Q: What does ωB97M(2)//PBE0-D3(BJ) give for the gas-phase reaction TiCp2(OMe)2 → TiCp2(OMe) + OMe (remark: not checked against measurements)?
A: The bond dissociation enthalpy at 298 K is 294.6 kJ/mol.

Q: What does r2SCAN+rVV10 give for Al-doped monoclinic ZrO2 (P21/c) with Al on 6.25% of cation sites and charge-compensating vacancies on 1.56% of O sites (clamped to the polar phase's (111) plane at +3% biaxial strain, in its own lowest orientation, one quasi-random Zr30Al2O63 cell)?
A: The volume per cation site is 34.08 Å³ and the mean in-plane stress (positive if tensile) is -0.2 GPa.

Q: What does harmonic transition-state theory on rev-vdW-DF2 give for Al(CH3)F(a) → Al(CH3)(a) + F(a) on IrAl(110)-Al/Ir (remark: this method missed its lab check on barriers)?
A: The log10 of the forward rate constant in s⁻¹ (200 °C) is 3.9, the log10 of the forward rate constant in s⁻¹ (300 °C) is 5.5, the log10 of the forward rate constant in s⁻¹ (400 °C) is 6.7 and the log10 of the backward rate constant in s⁻¹ (300 °C, per site at unit coverages) is 11.8.

Task: estimate the r2SCAN meta-GGA result for aluminum replacing titanium in cubic SrTiO3.
Answer: Bader charge of the Al atom (defect charge -1) 2.60 e

Q: What does DFT (PBEsol) give for the band of the antisymmetric deformation of CH3 bonded to N (the lower in wavenumber of 2 such; one mode per cell) at the reacting site after the step Hf(NEtMe)4 → Hf(NEtMe)3* + NEtMe* on bare beta-Si3N4 (0001) (1.5 nm² cell) (remark: not checked against measurements; the product may have lower forms; rough, from few k-points)?
A: The infrared intensity (per cell, summed over both in-plane directions) is 9.1 km/mol.

Task: estimate the r2SCAN+rVV10 result for m-HfO2 (space group P21/c) with substitutional Nb at 12.5% of cation sites and N at 6.25% of anion sites (stress-free, one quasi-random Hf28Nb4O60N4 cell) (remark: not checked against measurements).
Answer: mean optical permittivity 5.03

Task: estimate the r2SCAN ΔSCF on r2SCAN+rVV10 geometries result for an N atom (in C6H18N3Si; bonded to 2 C and Si; N-C 1.42 to 1.46 Å, N-Si 1.81 Å) of reacted SiH(NMe2)3 (split into C6H18N3Si (on Ru) and H (on Ru)) on clean (110) surface of RuAl (coverage 1.00 per nm²) (remark: its lab check passed, but had no case like this; other products may be lower).
Answer: core-level N 1s binding energy (from the Fermi level, calibrated to one measured line) 398.13 eV

Q: What does HSE06 ΔSCF on r2SCAN+rVV10 geometries give for an F atom (bonded to Ga; accepting an H bond from O; one of 2 alike) of intact adsorbed GaF3 on silanol-terminated SiO2 (α-cristobalite, (101) face) with 4.9 single ≡Si–OH sites per nm² (coverage 0.61 per nm²) (remark: not checked against measurements)?
A: The core-level F 1s binding-energy shift (relative to F bonded to Ga in gaseous GaF3) is -1.58 eV.